tetragonal Al3Cu [I4/mmm, tetragonal] by MACE-MPA-0 (machine-learned potential) => formation energy from the elements -0.02 eV atom⁻¹
cubic germanium telluride (GeTe) [F-43m, cubic] by PBEsol => formation energy from the elements 0.25 eV atom⁻¹; vs experiment: GeTe (R3m): formation enthalpy = -7.8 kcal/mol (298 K)
tetragonal CdTi [P4/nmm, tetragonal] by PBEsol => formation energy from the elements -0.09 eV atom⁻¹
tetragonal Sc2YLaO6 [P4/mmm, tetragonal] by PBEsol => formation energy from the elements -3.31 eV atom⁻¹
GaYN2 [P3m1] by PET-MAD-S 1.6+D3(BJ) (machine-learned potential) => formation energy from the elements -1.07 eV atom⁻¹
tetragonal NbBa2BiO6 [P4/mmm, tetragonal] by r2SCAN => formation energy from the elements -2.55 eV atom⁻¹
Ba2SbNbO6 [Amm2] by MACE-MPA-0 (machine-learned potential) => formation energy from the elements -2.55 eV atom⁻¹
trigonal W3VSe4Te4 [P3m1, trigonal] by rVV10 => formation energy from the elements -0.25 eV atom⁻¹